Q: What does DFT-LDA give for NaMoTl$_{2}$F$_{6}$ [Fm-3m, no. 225]?
A: The maximum local spin moment is 2.876 μB.

Q: What does r2SCAN+D3(BJ)-ATM give for KAgPtF$_{6}$ [P312, no. 149]?
A: The direction-averaged optical dielectric constant is 2.346, the mean long-wavelength refractive index is 1.532 and the birefringence (n$_{e}$ − n$_{o}$) is -0.137.

Task: estimate the SCAN+rVV10 result for Cd2ZnS3 [P63mc].
Answer: calculated minimum direct band gap 1.647 eV

Task: estimate the DFT (r2SCAN) result for ZrHf$_{2}$NbN$_{4}$ [P4/mmm, no. 123].
Answer: formation energy from the elements -1.71 eV atom⁻¹